Simulation summary

In3BiSe [P21/m] was studied in r2SCAN+rVV10, where its volume equals 30 Å³ per atom.